Computed values

Within r²SCAN+rVV10, tetragonal La₄Sb₂O (I4/mmm) is found to have an interband part of Im ε(ω) at a photon energy of 0.5 eV of 49, an interband part of Im ε(ω) at a photon energy of 0.75 eV of 34, an interband part of Im ε(ω) at a photon energy of 1 eV of 13, an interband part of Im ε(ω) at a photon energy of 1.25 eV of 13, an interband part of Im ε(ω) at a photon energy of 1.5 eV of 9.7 and an interband part of Im ε(ω) at a photon energy of 2 eV of 8.8.
Within r2SCAN, Chevrel-phase PrMo₆S₈ is found to have a shear modulus G of 48.1 GPa, a Young's modulus of elasticity of 123 GPa, a Poisson's ratio (μ) of 0.28, a ρ_calc of 5.77 g cm⁻³, a bulk modulus under hydrostatic loading of 87.0 GPa and a universal anisotropy index A^U of 0.71.
Within r2SCAN, monoclinic NiPd₆Sb (C2/m) is found to have a plasma frequency ω_p of 4.08 eV, an rms Fermi velocity ⟨v_F²⟩^(1/2) of 4.88 ×10⁵ m/s, a bulk resistivity × electron mean free path of 16.1 ×10⁻¹⁶ Ω m², a lowest plasma frequency ω_p of 3.67 eV, a largest intraband plasma frequency of 4.72 eV and a product of resistivity and electron mean free path along the most favourable axis of 12.5 ×10⁻¹⁶ Ω m².
tetragonal Sc₂CoPd (P4/mmm) was studied in r2SCAN, where its interband part of Im ε(ω) at a photon energy of 0.5 eV equals 20, its interband part of Im ε(ω) at a photon energy of 0.75 eV equals 14, its interband part of Im ε(ω) at a photon energy of 1 eV equals 22, its interband part of Im ε(ω) at a photon energy of 1.25 eV equals 23, its interband part of Im ε(ω) at a photon energy of 1.5 eV equals 20 and its interband part of Im ε(ω) at a photon energy of 2 eV equals 16.